DFT results

| formula | method | remark | result |
|---|---|---|---|
| Mo(CH2CHCCH2)(ads) → Mo(ads) + CH2CHCCH2(ads) on Mo(110) | rev-vdW-DF2 | this method missed its lab check; a bond is so stretched that an adsorbate may be little more than its pieces | barrier height from the adsorbed reactant to the transition state 0.26 eV |
| the Σ7 (0001) twist grain boundary in hcp Ru | LAK + Landauer transport | the same calculation in r2SCAN missed its lab check | specific resistance (resistance × area) 0.633 fΩ m²; ⟨R⟩, average electron reflection probability 51.8 %; conductance per area from the Landauer formula 0.8171 ×10¹⁵ S/m² |